DFT results

formula & theory & remark & intrinsic σ/τ at 300 K [×10¹⁸ per Ω m s] & intrinsic σ/τ at 600 K [×10¹⁸ per Ω m s] & intrinsic σ/τ at 900 K [×10¹⁸ per Ω m s] \\
\hline
inverse perovskite Ba3SiO & r2SCAN+SOC & The undoped crystal's own electrons and holes change the coefficient by 10 μV/K or more up to 10¹⁹ per cm³ at 600 K and up to 10²⁰ at 900 K, and the second set's often at heavier doping and lower temperature too. Those values, of which some even have their sign reversed, hang on the gap, and on giving electrons and holes the same relaxation time. r2SCAN usually makes a gap too narrow. HSE06 gives these bands a gap of 0.60 eV & 0.00060 & 0.10 & 0.77 \\